First-principles data

DLPNO-CCSD(T)/CBS//B3LYP-D4 plus ωB97M-V/SMD solvation predicts that aqueous-phase scission of the boron–nitrogen bond in B(OH)2-NHSiH3 (a molecular model for SiBN) by HF (with 3 extra explicit water molecules and 1 M etchant, via an associative route other than the lowest route identified) (remark: this method missed its lab check) has an activation free energy at 25 °C (largest rise from the reactants or any earlier minimum) of 83.7 kJ/mol. r²SCAN-D4/SMD//B3LYP-D4 gives the aqueous cleavage of the Si-F bond of Si(SiH3)3-F (a cluster model of silicon after a halogen's etch) by HO2⁻ (keeping its O-O bond) (3 further explicit waters, etchant at 1 mol/L, an alternative to the lowest path found, associative path) (remark: this method missed its lab check; rough, as a constrained structure stands in for a saddle) an activation free energy at 25 °C (largest rise from the reactants or any earlier minimum) of 33.2 kJ/mol. ωB97M-V/SMD//B3LYP-D4 predicts that aqueous-phase rupture of the Sn–O linkage by H2SO4 in a tin-oxo photoresist modeled as the cluster Sn(CH3)(OH)2-OSn(OH)2CH3 (reactants plus 3 explicit H2O, preformed etchant complex conc. 1 M, incoming group attaches to the metal first) (remark: this method missed its lab check; the metal has fewer neighbors than in many solids, so may react far more easily than its film; the metal may hold too few waters; ωB97M-V's barriers on metals are below measured ones; forms with a further bridge, which can be much lower, were left out) has an activation free energy at 25 °C (largest rise from the reactants or any earlier minimum) of 30.7 kJ/mol and a log10 of the Eyring rate constant per bond (s⁻¹) at 25 °C and 1 M preassociated etchant of 7.4. PBE0-D3(BJ)/SMD//B3LYP-D4 gives the aqueous cleavage of the Si-H bond of Si(OSiH3)3-H (a cluster model of silicon's native oxide) by water (helped by H3PO4) (with 3 extra explicit water molecules and 1 M etchant, via an associative route other than the lowest route identified) (remark: this method missed its lab check) an activation free energy at 25 °C (largest rise from the reactants or any earlier minimum) of 102.5 kJ/mol. PBE0-D3(BJ)/SMD//B3LYP-D4 gives the reaction of H2O2 with Si(OSiH3)2(OH)–OSiH3 (model compound for SiO2) in water that cleaves the Si–O linkage but not the reagent's O–O bond (with 3 extra explicit water molecules and 1 M etchant, via an associative route other than the lowest route identified) (remark: this method missed its lab check) an activation free energy at 25 °C (largest rise from the reactants or any earlier minimum) of 91.5 kJ/mol. PBE0-D3(BJ)/SMD//B3LYP-D4 predicts that the aqueous-phase Si-Si bond-breaking reaction of HF with Si(GeH3)2(OH)-SiH3 (a model compound for SiGe) (3 additional explicit water molecules, 1 M etchant, associative mechanism) (remark: this method missed its lab check) has an activation free energy at 25 °C (largest rise from the reactants or any earlier minimum) of 99.2 kJ/mol and a log10 of the pseudo-first-order Eyring rate constant per bond in s⁻¹ at 25 °C and 1 mol/L etchant of -4.6. LC-ωPBE-D3(BJ)/SMD//B3LYP-D4 gives the breaking of the Sn-O bond in a cluster model of SnO2, Sn(OH)3-OSn(OH)3, on reaction with F⁻ in the aqueous phase (no further explicit waters, etchant at 1 mol/L, a path on which the metal first binds the new group) (remark: this method missed its lab check; the metal has fewer neighbors than in many solids, so may react far more easily than its film; the metal may hold too few waters; with so few waters the separated reactants lie too high, so the etchant seems too reactive; ωB97M-V's barriers on metals are below measured ones; forms with a further bridge, which can be much lower, were left out) an activation free energy at 25 °C (largest rise from the reactants or any earlier minimum) of 111.7 kJ/mol and a log10 of the pseudo-first-order Eyring rate constant per bond in s⁻¹ at 25 °C and 1 mol/L etchant of -6.8. ωB97M-V/SMD//B3LYP-D4 gives the aqueous cleavage of the Si-O bond of Si(CH(CH3)2)(OH)2-OSiH3 (a cluster model of a low-k film or a silane's monolayer) by water (helped by H3PO4) (3 additional explicit water molecules, 1 M etchant, associative mechanism) (remark: this method missed its lab check) an activation free energy at 25 °C (largest rise from the reactants or any earlier minimum) of 100.3 kJ/mol, a log10 of the pseudo-first-order Eyring rate constant per bond in s⁻¹ at 25 °C and 1 mol/L etchant of -4.8 and a decimal logarithm of the second-order Eyring rate coefficient per bond in dm³ mol⁻¹ s⁻¹ at 25 °C and infinite dilution of -4.8. ωB97M-V/SMD//B3LYP-D4 predicts that Si–N bond cleavage by HF together with H3O⁺ in the silicon nitride cluster model Si(NH2)F2-NHSiH3 in aqueous solution (3 more waters included explicitly, 1 mol dm⁻³ etchant with its components already associated, proceeds associatively, not by the lowest path found) (remark: this method missed its lab check; ωB97M-V's Si-N barriers are far below those from measured etch rates) has an activation free energy at 25 °C (largest rise from the reactants or any earlier minimum) of 50.1 kJ/mol. ωB97M-V/SMD//B3LYP-D4 gives the acid hydrolysis of the Si–C bond in Si(OH)3-CH2SiH3 (a cluster model of SiC or SiCO) by H3O⁺ in aqueous solution (adduct-free direct alternative to the lowest reaction path identified, at 1 M etchant with 3 more explicit waters) (remark: this method missed its lab check; probably too high, as the hydronium must stay beside the bond) an activation free energy at 25 °C (largest rise from the reactants or any earlier minimum) of 164.3 kJ/mol. ωB97M-V/C-PCM//B3LYP-D4 predicts that the aqueous cleavage of the Ge-Si bond of GeH(SiH3)(OH)-SiH3 (a cluster model of SiGe) by water (3 further explicit waters, in pure water, a second alternative to the lowest path found, direct path with no adduct) (remark: this method missed its lab check; ωB97M-V's barriers for Ge and SiGe are far above those from measured etch rates) has an activation free energy at 25 °C (largest rise from the reactants or any earlier minimum) of 174.4 kJ/mol. r²SCAN-D4/SMD//B3LYP-D4 predicts that the aqueous cleavage of the Si-O bond of Si(OH)2(O⁻)-OSiH3 (a cluster model of SiO2 in an alkali) by HF (3 additional explicit water molecules, 1 M etchant, associative mechanism) (remark: this method missed its lab check) has an activation free energy at 25 °C (largest rise from the reactants or any earlier minimum) of 44.5 kJ/mol and a log10 of the pseudo-first-order Eyring rate constant per bond in s⁻¹ at 25 °C and 1 mol/L etchant of 5.0. ωB97M-V/SMD//B3LYP-D4 predicts that Si-O bond breaking in silicon oxynitride (modeled by the cluster Si(NH2)3-OSiH3) by H2O with assistance from H3PO4 in aqueous solution (3 additional explicit water molecules, 1 M etchant, associative mechanism) (remark: this method missed its lab check; probably overstates the barrier, as another protonated group would leave first) has a Gibbs free energy barrier at 25 °C (largest rise from the reactants or any preceding minimum, including off-path minima) of 100.2 kJ/mol and a log10 of the pseudo-first-order Eyring rate constant per bond in s⁻¹ at 25 °C and 1 mol/L etchant of -4.8. r²SCAN-D4/SMD//B3LYP-D4 predicts that Si-O bond hydrolysis (Ti silicate cluster: Si(OH)3-OTi(OH)3, acid: H3O⁺, solvent: water) (3 additional explicit water molecules, 1 M etchant, associative mechanism) (remark: this method missed its lab check; the metal has fewer neighbors than in many solids, so may react far more easily than its film; the metal may hold too few waters; forms with a further bridge, which can be much lower, were left out) has an activation free energy at 25 °C (largest rise from the reactants or any earlier minimum) of 65.4 kJ/mol and a log10 of the pseudo-first-order Eyring rate constant per bond in s⁻¹ at 25 °C and 1 mol/L etchant of 1.3. ωB97M-V/SMD//B3LYP-D4 gives the aqueous cleavage of the Si-Si bond of SiH3-SiH3 (a cluster model of silicon) by OH⁻ with N(CH3)4⁺ (microsolvated by 3 additional H2O, c(preassociated etchant) = 1 mol/L, associative path) (remark: this method missed its lab check) an activation free energy at 25 °C (largest rise from the reactants or any earlier minimum) of 41.6 kJ/mol and a log10 of the Eyring rate constant per bond (s⁻¹) at 25 °C and 1 M preassociated etchant of 5.5. ωB97M-V/C-PCM//B3LYP-D4 gives the aqueous cleavage of the Si-B bond of Si(OH)3-BH3⁻ (a cluster model of boron-doped silicon) by water (3 further explicit waters, in pure water, direct path with no adduct) (remark: this method missed its lab check) an activation free energy at 25 °C (largest rise from the reactants or any earlier minimum) of 137.2 kJ/mol and a log10 of the Eyring rate constant per bond (s⁻¹) in pure water at 25 °C of -11.3.